DFT results

formula; symmetry; functional; remark; result; measured
PuLaRbBr6; P-31c, no. 163; r2SCAN+U; -; heat of formation -2.1 eV atom⁻¹; -
GaZnNaF6; P-31c, no. 163; r2SCAN with spin–orbit coupling; -; "spin splitting of the valence band 0.00 meV; valence-band spin-splitting coefficient α 0.00 eV Å; energy separation of the spin-split conduction bands 0.00 meV; spin-splitting coefficient α for conduction electrons 0.00 eV Å"; -
C9H10BrIO; P-1, no. 2; r2SCAN with spin–orbit coupling; -; "spin splitting of the valence band 0.00 meV; valence-band spin-splitting coefficient α 0.00 eV Å; energy separation of the spin-split conduction bands 0.00 meV; spin-splitting coefficient α for conduction electrons 0.00 eV Å"; -
germanium(IV) oxide (GeO2); C2/m, no. 12; r2SCAN meta-GGA; -; "distance to the convex hull 46 meV/atom; cohesive energy 4.96 eV atom⁻¹; crystallographic density D_x 5.93 g/cm³"; "GeO2 (phase not stated): cohesive energy 5.01 eV per atom (heats of formation); GeO2 (tetragonal, P42/mnm): density 6.239 g/cm³ (298 K)"
Zn6MgY2; P-3m1, no. 164; r2SCAN meta-GGA; elastically unstable; "C11 90.2 GPa; C12 60.6 GPa; C13 59.7 GPa; C33 110 GPa; C44 24.5 GPa; C14 29.8 GPa"; -
Rb2MoS4; Pnma; r2SCAN meta-GGA; -; r2SCAN E_g w/o SOC 1.74 eV; -
InPd6Ba2Sb; R-3m, no. 166; r2SCAN meta-GGA; -; "R(450 nm) 49 %; R(550 nm) 50 %; R(633 nm) 51 %; R(650 nm) 50 %"; -
PuLi7O6; R3, no. 146; r2SCAN meta-GGA; -; saturation magnetization 0.25 T; -
ordered Hf0.5Ti0.5Pd; P4/mmm, no. 123; r2SCAN meta-GGA; -; "reflectance dip wavelength 430 nm; reflectance at the dip 35 %"; -
C6H10ClNO; C2/c, no. 15; r2SCAN meta-GGA; -; r2SCAN E_g w/o SOC 4.43 eV; -
Tl2Y2PaSe6; C2/m; r2SCAN+rVV10; -; cell volume per atom 31 Å³ per atom; -
LaY2Sb3; Immm; r2SCAN+rVV10; -; "C44 24.3 GPa; C55 67.1 GPa; C66 25.1 GPa"; -